hydroxylated (-111) face of monoclinic-phase ZrO₂ bearing 4.5 bridging OH groups per square nanometer, surface Zr atom (bonded to 6 O, and to N of the adsorbate; 1.6 Å below the adsorbate-free surface's top heavy atom) beside intact adsorbed imidazole, adsorbed at an areal density of 0.75/nm² / PBEsol ΔSCF on r2SCAN+rVV10 geometries (remark: its lab check passed, but had no case like this; less sure for a transition metal in a compound) / core-level Zr 3d5/2 binding-energy shift (relative to the substrate's own line) -0.25 eV
I-doped cubic ZnS (F-43m) with 6.25% of the S sites substituted (1.6×10²¹ cm⁻³), periodically repeated neutral dopants, lattice constants fixed at the undoped r2SCAN values / r2SCAN (remark: not checked against measurements; rough, as the carriers share unlike valleys) / mean linear lattice strain if the cell were freed 1.206 % / linear lattice strain per dopant density 7.56 Å³ / computed change in the band gap from the dopants' lattice strain alone -0.168 eV
the gas-phase ligand exchange SiH3N(CH3)2 + SiCl(CH3)3 → SiH2ClN(CH3)2 + SiH(CH3)3 / CCSD(T)//ωB97X-D3(BJ) (remark: not checked against measurements) / reaction enthalpy at 298 K -0.2 kJ/mol
MoO₂Cl₂ over fluorinated c-In₂O₃(111) (bixbyite, 10.1 F per nm²), coverage 0.56 per nm², reacted: MoO2FCl2 (with F from the surface, on F and In) / ωB97M-V//r2SCAN+rVV10 (remark: not checked against measurements; one of several forms of this termination; other products may be lower) / reactive adsorption energy from the gas (negative if exothermic) -1.71 eV
the gas-phase oxidative addition Ru(CO)4 + HBr → RuHBr(CO)4 / ωB97X-D3(BJ) / reaction entropy at 298 K and 1 bar -150.8 J/(mol K) / zero-point contribution to the reaction enthalpy 11.4 kJ/mol
gas-phase ligand-exchange reaction MoHCl₄ + SiH₄ → MoH₂Cl₃ + SiH₃Cl / PW6B95-D3(BJ)//ωB97X-D3(BJ) (ωB97X-V for some structures) (remark: not checked against measurements) / activation enthalpy at 298 K (from separated reactants, doublet path) 33.7 kJ/mol
attack of HF₂⁻, accompanied by NH₄⁺, that cleaves the W–O bond of WO₂(OH)-OWO₂OH (a molecular model of WO₃) in water, 3 additional explicit water molecules, 1 M preassociated etchant, incoming ligand binds to the metal first / LC-ωPBE-D3(BJ)/SMD//B3LYP-D4 (remark: this method missed its lab check; the vibrations don't confirm a saddle; the metal has fewer neighbors than in many solids, so may react far more easily than its film; the metal may hold too few waters; ωB97M-V's barriers on metals are below measured ones; forms with a further bridge, which can be much lower, were left out) / log10 of the Eyring rate per bond in s⁻¹ (25 °C, 1 mol/L of preassociated etchant) 3.5
transition state in the aqueous oxidation of the Ge-Ge bond of GeH2(GeH3)-GeH3 (a cluster model of germanium) by peracetic acid, 3 further explicit waters, etchant at 1 mol/L, one-step oxidation; at this point: 2 Ge-O bonds form, Ge-Ge breaks, O-O breaks and H transfer / ωB97M-V/SMD//B3LYP-D4 (remark: probably too high, as this functional overestimates saddles with a long O-O bond) / Ge-Ge Wiberg bond order (bond to the leaving group) 0.73 / intrinsic atomic orbital charge on the central Ge 0.24 e / intrinsic atomic orbital charge on the leaving Ge 0.37 e / Ge-O Wiberg bond order (forming bond) 0.23
a-InGaZnO₄ (cooling rate 3 K/ps), O atom (of those within 4 Å) whose 1s level changes most at an O vacancy (charge +2) / r2SCAN (remark: such values missed their lab check; a learned potential made the glass; some sites aren't minima in HSE06; some sites include a lasting rearrangement of the glass) / size of the quadrupole coupling C_Q of ¹⁷O (mean over 38 sites) 3.80 MHz / size of the quadrupole coupling C_Q of ¹⁷O (lowest of 38 sites) 1.49 MHz / size of the quadrupole coupling C_Q of ¹⁷O (highest of 38 sites) 6.91 MHz / scatter (1σ) of the size of the quadrupole coupling C_Q of ¹⁷O (over 38 sites) 1.39 MHz / size of the quadrupole coupling C_Q of ¹⁷O (mean over the 4 sites where it's bonded to 2 In and 2 Ga) 2.51 MHz / size of the quadrupole coupling C_Q of ¹⁷O (mean over the 5 sites where it's bonded to 2 In, 1 Ga and 1 Zn) 2.83 MHz
3C-SiC, Au-on-Si substitution, 3C polytype, charge -1, spin 1, about C3v symmetry, nucleus: Si with 4 C at 1.85 to 1.90 Å, 3.09 Å from the atom with the most spin, mean of 6 alike / DD-PBE0 on HSE06 geometries (remark: the ground state is unsure; the isotropic part lacks core polarization) / isotropic ²⁹Si hyperfine coupling a 4.97 MHz / axial ²⁹Si hyperfine coupling b (A∥ = a + 2b) -0.31 MHz
an extra Li atom in amorphous Ti47N33O20, relaxed from the largest voids, mean over sites / PBEsol on r2SCAN geometries (remark: the same calculation in r2SCAN missed its lab check; a learned potential made the glass; single hops understate the barrier to diffusion) / barrier of the easiest single hop 0.68 eV / solution energy at the easiest hop's saddle (against bulk Li) -0.14 eV
AlRu [Pm-3m], atomic H_ads on the (110) face, unreconstructed vicinal (5 4 -1) surface, steps along [1-11], terrace width 10.9 Å, one H per 10.3 Å of step length, H at a mid-terrace site coordinated to 2 terrace Ru / RPBE on rescaled PBEsol geometries (remark: not checked against measurements) / energy relative to its best terrace site 0.01 eV
a-In-Ga-O (cation ratio In:Ga = 1:2), Ga atom (bonded to 5 O; 3.22 Å from the defect) at an O vacancy holding one H (charge -1; as H on metal; the missing O was bonded to 1 In and 2 Ga; nearest metals Ga at 1.7 Å, Ga at 1.9 Å, In at 2.2 Å, In at 3.2 Å and Ga at 3.5 Å) / HSE06 on r2SCAN geometries (remark: such values missed their lab check; a learned potential made the glass; the structure isn't a minimum in HSE06; metals trap two of the electrons, and in HSE06 such forms are almost never as stable as charge +1) / quadrupole coupling C_Q of ⁷¹Ga 17.8 MHz
interstitial O defect in the near-interface region of an amorphous HfO₂/monolayer MoS₂ stack, 0.1 Å into the monolayer MoS2 from interface 1, bonded to 1 S at charge 0, bonded to 1 H + 1 Hf at charge -2 / TASK (remark: one site in one model; a metastable level in HSE06; the defect moves or rebonds away from this site; the same calculation in HSE06 missed its lab check) / transition level above valence band of monolayer MoS2 (-1/-2) 1.06 eV
hexagonal InN, Pb-on-In substitution / HSE06 (remark: a further charge may be stable; this method missed its lab check) / highest stable charge 1 e / lowest stable charge 0.00 e
a single Au adatom on Ni(111) under 1.5% of biaxial compression / RPBE / distance to the nearest Ni atom (at its lowest site) 2.57 Å / height above the clean surface's outermost atom (at its lowest site) 2.12 Å / Bader charge (at its lowest site) -0.25 e / magnitude of its Hirshfeld spin moment (at its lowest site) 0.07 μB / energy in the hcp hollow less that in the fcc hollow 0.023 eV
the transition state of the gas-phase protolysis Nb(CH3)3Cl2 + CH3OH → Nb(CH3O)(CH3)3Cl + HCl, singlet path / ωB97X-D3(BJ) / magnitude of the imaginary frequency 705 cm-1 / total Hirshfeld charge on the first reactant's atoms -0.06 e
amorphous oxide with a metal composition of In:Ga:Zn = 2:1:2, Zn atom (neighbours O at 1.95, 1.97, 2.03 and 2.07 Å; nearest metal Zn at 2.88 Å; 2.66 Å from the defect) at interstitial H (charge +1; as a hydroxyl; nearest metals In at 2.6 Å, Zn at 2.7 Å, In at 2.7 Å, Ga at 2.7 Å and In at 3.0 Å) / HSE06 on r2SCAN geometries (remark: such values missed their lab check; a learned potential made the glass) / quadrupole coupling C_Q of ⁶⁷Zn 31.0 MHz / field-gradient asymmetry η 0.69
3C-SiC (F-43m) with Zn on 6.25% of the C sites (3.0×10²¹ cm⁻³), periodic array of neutral dopants, at the undoped r2SCAN lattice, no spin-orbit coupling / HSE06 on r2SCAN geometries (remark: not checked against measurements) / computed band gap of the undoped host 2.223 eV
WCl₅ on fully dehydroxylated α-quartz SiO₂(0001), closed by siloxane bridges, molecularly adsorbed at 0.70 per nm² / HSE06-D3//r2SCAN+rVV10 (remark: not checked against measurements) / adsorption energy (negative if bound) -0.63 eV
a bilayer of GaSe-type GaInS2 (S-Ga-In-S from the bottom) on ZrS2 in AbC AbbA stacking, sites lettered from the bottom, anions in capitals, strained to a common lattice / rev-vdW-DF2 (remark: not checked against measurements) / valence band maximum relative to the vacuum above -6.678 eV / conduction band minimum relative to the vacuum above -5.815 eV
Rh(cyclo-CCHCHCHCH)(CO)₂ adsorbed on the Rh(100) surface / optB88-vdW//rev-vdW-DF2 (remark: the same calculation in rev-vdW-DF2 missed its lab check; an adsorbate's ring lies on the surface, and has nearly left its metal) / formation energy (against Rh(s), CH4(g), H2O(g) and H2(g)) 5.91 eV
NbSi₂ [P6₂22], B at a vacancy trap on the Si sublattice, B coordinated by 7 Si and 5 Nb, vacancy formation energy included, B from B₂H₆ releasing H₂, removed Si referenced to elemental Si / r2SCAN (remark: not checked against measurements) / solution energy (without zero-point energy) 1.78 eV / solution energy (with zero-point energy) 1.39 eV
wurtzite ZnO [P6₃mc], migration of the Sc_Zn–V_Zn pair, path: the lowest for long-range travel within one plane, charge -1 / HSE06 (remark: a rival form or path lies close; not checked against measurements) / migration volume (positive if pressure raises the barrier) 2.5 Å³ / slope of the migration barrier with tensile biaxial strain in the (001) plane 5 meV/% / slope of the migration barrier with tensile strain under uniaxial stress along [100] (minimum over orientations) -4 meV/% / slope of the migration barrier with tensile strain under uniaxial stress along [100] (maximum over orientations) 10 meV/%
GeSe₂ in non-crystalline form, reaction Ge-Se + NH3 → Ge-NH2 + H-Se of one molecule with one Ge-Se bond, 3 typical bonds, averaged / PBE0-D3(BJ) on r2SCAN+rVV10 geometries (remark: the same calculation in r2SCAN+rVV10 missed its lab check on reaction energies; a learned potential made the glass) / reaction energy (from the free gas and the empty glass, negative if favourable) 0.81 eV
Al at the Σ17 (530)[001] symmetric tilt grain boundary in bcc Mo, substituting for Mo, 3.46 solute atoms per nm² / LAK + Landauer transport (remark: the same calculation in r2SCAN missed its lab check on pure metals' clean boundaries; may not be converged) / specific resistance added to the clean boundary's 0.255 fΩ m² / specific resistance 1.19 fΩ m² / mean electron reflection probability 58.0 % / Landauer conductance per area 0.4863 ×10¹⁵ S/m²
zinc-blende GaP [F-43m], interstitial B, charge +1, no free-carrier scattering, 1e20 defects/cm³ / PBEsol (partly with r2SCAN force constants) + T-matrix and Boltzmann transport (remark: the same calculation in r2SCAN missed its lab check on dopants that give free carriers; the defect's scattering is probably a little low; from a small supercell, whose images affect the defect strongly) / reduction of the lattice thermal conductivity at 300 K 74 % / added thermal resistivity at 300 K 29 m K/kW
the second intermediate in the aqueous cleavage of the Si-O bond of Si(OH)F2-OSiH3 (a cluster model of SiO2) by HF, 1 further explicit water, etchant at 1 mol/L, associative path; at this point: adduct / B3LYP-D4/C-PCM / Si-O distance (bond to the leaving group) 1.630 Å
gaseous Y(phen)(acac)3, from the crystal with space group P21/c, 4 formula units per primitive cell, hypothetical packing copied from the Er analogue / r2SCAN on an unrelaxed geometry taken from a crystal / energy of the S = 1 state relative to the S = 0 state 278 kJ/mol
TiN [Fm-3m], cleavage fracture on a (100) plane decorated with Pt_Ti substitutional defects, 2.79 Pt/nm² (1 per 4 in-plane primitive cells), charge-neutral cell, cleaved between planes 2.12 Å apart, Ti and N in the outermost layer of both faces / r2SCAN+rVV10 on r2SCAN geometries (remark: not checked against measurements) / change in the rigid work of separation per Pt atom (from the pure crystal's) -1.47 eV / peak traction (in rigid separation, estimated at r2SCAN's peak opening) 26.4 GPa / relative change in the peak traction (from the pure crystal's, estimated at r2SCAN's peak opening) -22.3 %
cubic GaAs, Ir-on-Ga substitution, charge 0, spin 1, about Cs symmetry, nucleus: Ir with 4 As at 2.38 to 2.41 Å, part of the defect and with the most spin / DD-PBE0 on HSE06 geometries (remark: transition-metal guests' couplings missed their lab check; the ground state is unsure; the orbital term is left out, and may be large; the isotropic part lacks core polarization) / axial ¹⁹³Ir hyperfine coupling b (A∥ = a + 2b) -9.78 MHz
a-In-Zn-O (cation ratio In:Zn = 1:1), O atom (bonded to 2 In and 2 Zn at 1.98 to 2.19 Å), quenched structure 6, no defects / HSE06 on r2SCAN geometries (remark: such values missed their lab check; a learned potential made the glass) / quadrupole coupling C_Q of ¹⁷O 2.88 MHz